When a cobalt-on-hafnium substitution in ordered Hf0.5Zr0.5O2 in Pc (polar orthorhombic phase, Hf and Zr in alternate (001) planes, charge -2, spin 3/2, about C1 symmetry, nucleus: Zr with 7 O at 1.98 to 2.29 Å, 3.6 Å from the atom with the most spin) is calculated with PBEsol on HSE06 geometries (remark: hardly checked against measurements for such a metal; the isotropic part is numerically unsure by about 3 MHz; the isotropic part lacks core polarization), the isotropic ⁹¹Zr HFCC is -0.91 MHz.
When N on O's site in ZrSiO4 in I41/amd (charge +3, spin 1, about C1 symmetry, nucleus: Zr with 8 O at 2.02 to 2.71 Å, 3.68 Å from the atom with the most spin) is calculated with r2SCAN on HSE06 geometries (remark: this charge is never the stable one; a lower, rearranged state exists; the isotropic part is numerically unsure by about 3 MHz; the isotropic part lacks core polarization; in a test radical the isotropic part was over 25% off the all-electron value), the isotropic ⁹¹Zr HFCC is -1.07 MHz.
We ran PBEsol on HSE06 geometries on a pair made of a zirconium-on-aluminum substitution and a lanthanum-on-aluminum substitution in corundum (aluminum oxide) (charge +2, spin 1/2, about C1 symmetry, nucleus: Zr with 6 O at 2.00 to 2.10 Å, part of the defect, 5.41 Å from the atom with the most spin) (remark: the isotropic part is numerically unsure by about 3 MHz; the isotropic part lacks core polarization) and found that its isotropic ⁹¹Zr HFCC is 0.35 MHz.
We ran DD-PBE0 on HSE06 geometries on a pair made of a niobium-on-zirconium substitution and a chlorine-on-oxygen substitution in monoclinic zirconium dioxide (charge -1, spin 1/2, on the O site with 3 Zr at a mean 2.09 Å, about C1 symmetry, nucleus: Zr with 7 O at 2.11 to 2.31 Å, 3.02 Å from the atom with the most spin) (remark: hardly checked against measurements for such a metal; the isotropic part is numerically unsure by about 3 MHz; the isotropic part lacks core polarization) and found that its isotropic ⁹¹Zr HFCC is -7.18 MHz.
We ran PBEsol on HSE06 geometries on a pair made of a zirconium-on-aluminum substitution and an yttrium-on-aluminum substitution in aluminum nitride (AlN) (charge 0, spin 1/2, about Cs symmetry, nucleus: Zr with 5 N at 2.05 to 2.72 Å, part of the defect and with the most spin) (remark: hardly checked against measurements for such a metal; much of the isotropic part may be the PAW potential's error; the isotropic part is numerically unsure by about 3 MHz; the orbital term is left out, and may be large; the isotropic part lacks core polarization) and found that its isotropic ⁹¹Zr HFCC is 43.9 MHz.